| Formula | Symmetry | System | Method | Remark | Result |
|---|---|---|---|---|---|
| ZrTaSeTe3 | P3m1 | +1% biaxial strain parallel to (0001) | HISS+SOC | - | density of states N(E) averaged over approximately EF ± 0.2 eV 0.398 states/eV per atom |
| Mo2Ru3Al | P4/mmm | - | mBEEF | - | density of states N(E) averaged over approximately EF ± 0.2 eV 0.847 states/eV per atom |
| MgYInCu | F-43m | keeping the MgYAgCu lattice | HSE03 | - | density of states N(E) averaged over approximately EF ± 0.2 eV 0.300 states/eV per atom; avg. Fermi velocity vF 8.455 10⁵ m/s |
| Sr2ZrAlO6 | Fm-3m | - | OFR2 | - | density of states N(E) averaged over approximately EF ± 0.2 eV 0.460 states/eV per atom |
| B2 PdAl | Pm-3m | +2.4% biaxial strain in the (001) plane | SG4 | - | density of states N(E) averaged over approximately EF ± 0.2 eV 0.328 states/eV per atom; avg. Fermi velocity vF 10.09 10⁵ m/s |
| Y4In3GaSe2 | Pm | uniaxial [010] strain of +2.4% | r²SCAN+SOC | - | density of states N(E) averaged over approximately EF ± 0.2 eV 0.214 states/eV per atom; strain energy per atom 4.459 meV/atom; uniaxial stress (tension positive) 2.412 GPa |
| Mo2IrRh | P4/mmm | +2.4% biaxial strain parallel to (001) | PBEsol+SOC | - | density of states N(E) averaged over approximately EF ± 0.2 eV 0.547 states/eV per atom; avg. Fermi velocity vF 6.434 10⁵ m/s |
| Nb8Ag | I4/mmm | - | DFT-PBEsol | - | density of states N(E) averaged over approximately EF ± 0.2 eV 0.954 states/eV per atom; Hill shear modulus 44.02 GPa; isotropic Young's modulus in the Voigt–Reuss–Hill (VRH) scheme 122.0 GPa; elastic stiffness constant C11 230.1 GPa; elastic stiffness constant C12 168.6 GPa; elastic stiffness constant C13 138.1 GPa |
| Ga3AlP2Sb2 | R3m | keeping the Ga3AlP2As2 lattice | r²SCAN+SOC | - | density of states N(E) averaged over approximately EF ± 0.2 eV 0.026 states/eV per atom |
| YGeBi | Cmcm | - | WC | - | density of states N(E) averaged over approximately EF ± 0.2 eV 0.377 states/eV per atom |
| MgAg2Al2 | C2/m | +1.2% biaxial strain parallel to (001) | hybrid DFT (HSE06) | - | density of states N(E) averaged over approximately EF ± 0.2 eV 0.199 states/eV per atom; half-trace of the in-plane stress tensor (compression negative) 1.539 GPa |
| Sc2Si3 | Imm2 | on the lattice of Y2Si3 | rSCAN | - | density of states N(E) averaged over approximately EF ± 0.2 eV 0.382 states/eV per atom |
| zinc blende Sn0.5Ge0.5 | - | -0.75% biaxial strain parallel to (110) | mBEEF | - | density of states N(E) averaged over approximately EF ± 0.2 eV 0.013 states/eV per atom; strain energy per atom 1.548 meV/atom; half-trace of the in-plane stress tensor (compression negative) -0.986 GPa |
| TiCu3 | I4/mmm | keeping the TiAl3 lattice | PBEsol+SOC | - | density of states N(E) averaged over approximately EF ± 0.2 eV 0.995 states/eV per atom; largest atomic spin magnetic moment 0.405 Bohr magnetons; highest atom-resolved orbital moment mL in absolute value 0.006 Bohr magnetons |
| ZnV4GaC2 | P-6m2 | - | r²SCAN+SOC | - | density of states N(E) averaged over approximately EF ± 0.2 eV 0.510 states/eV per atom |
| WTiMoS6 | P3m1 | - | r²SCAN+rVV10 | - | density of states N(E) averaged over approximately EF ± 0.2 eV 0.178 states/eV per atom |
| MnSn | P6/mmm | - | r²SCAN+rVV10 | - | density of states N(E) averaged over approximately EF ± 0.2 eV 0.521 states/eV per atom; degree of spin polarisation around EF -9.99 %; largest atomic spin magnetic moment 2.784 Bohr magnetons |
| ZnMoN2 | P6_3mc | - | DFT (LDA) | - | density of states N(E) averaged over approximately EF ± 0.2 eV 0.030 states/eV per atom |
| YFe2GeSi | I4mm | +0.75% biaxial strain parallel to (001) | mBEEF | doubtful: it relaxed to a cell whose proportions differ from the given one's by over 8% | density of states N(E) averaged over approximately EF ± 0.2 eV 0.306 states/eV per atom; degree of spin polarisation around EF 5.89 %; largest atomic spin magnetic moment 2.609 Bohr magnetons; strain energy per atom 0.711 meV/atom; half-trace of the in-plane stress tensor (compression negative) 1.490 GPa |
| V2O | P-3m1 | - | DFT-PBEsol | - | density of states N(E) averaged over approximately EF ± 0.2 eV 0.692 states/eV per atom; avg. Fermi velocity vF 2.486 10⁵ m/s |
| TiW6Ga | Amm2 | - | HSE03+SOC | doubtful: the average over energy may be far from the value at the Fermi level itself, and can even change the other way | density of states N(E) averaged over approximately EF ± 0.2 eV 0.398 states/eV per atom |
| WCoCu | Imm2 | - | hybrid DFT (HSE06) | - | density of states N(E) averaged over approximately EF ± 0.2 eV 0.413 states/eV per atom; avg. Fermi velocity vF 5.585 10⁵ m/s |
| SrIrZn2 | R3m | -3% biaxial strain parallel to (0001) | SCAN | - | density of states N(E) averaged over approximately EF ± 0.2 eV 0.452 states/eV per atom; avg. Fermi velocity vF 4.160 10⁵ m/s |
| ordered Ba0.5Ca0.5 | P4/mmm | - | MS1 | - | density of states N(E) averaged over approximately EF ± 0.2 eV 1.734 states/eV per atom; avg. Fermi velocity vF 2.403 10⁵ m/s |